Simulation summary

We ran r2SCAN on interstitial O in amorphous In-Ga-O with an In/Ga atomic ratio of 2/1 (mean over sites) (remark: a learned potential made the glass; not checked against measurements; it may sooner change its charge at some sites; a lower hop is often missed) and found that its lowest single-hop barrier (charge -2, the spare oxide ion moves on) is 0.74 eV. We ran r2SCAN on an O atom (bonded to 3 Ga; 3.85 Å from the defect) at an O vacancy (charge +2; the missing O was bonded to 2 Ga and 1 Zn; nearest metals Zn at 1.7 Å, Ga at 2.2 Å, Ga at 2.6 Å, Ga at 3.1 Å and Zn at 3.1 Å) in amorphous GaZnO_x (Ga/Zn = 2/1) (remark: not checked against measurements; a learned potential made the glass; includes a lasting rearrangement of the glass; without the cell's charged background, about 0.2 eV higher per unit of positive charge; with the core hole its sign may differ) and found that its O 1s XPS binding energy shift (initial-state approximation) referenced to the mean of all O sites in the defect-free film is 0.70 eV and its O 1s binding energy shift in the initial-state approximation, relative to the same atom without the defect is 0.71 eV. When the Ga_Al–Si_Al pair in θ-Al2O3 (space group C2/m) (charge +1, C1 symmetry) is calculated with HSE06 at r2SCAN's lattice, the mean separation of the defect's silicon atom from 4 neighbouring oxygen atoms is 1.644 Å. When the conversion of adsorbed BH3 to adsorbed BH2 plus adsorbed hydrogen on Ir(111) covered beforehand by 1.9 hfac per nm² (1.61 nm² cell, hfac: hexafluoroacetylacetonate) is calculated with optB88-vdW//rev-vdW-DF2 (remark: the same calculation in rev-vdW-DF2 missed its lab check on clean surfaces' barriers; no saddle was found on the path), the proposed-path barrier height above the adsorbed initial state is 0.23 eV and the highest energy on the proposed pathway, referenced to products adsorbed on separate slabs is 0.19 eV.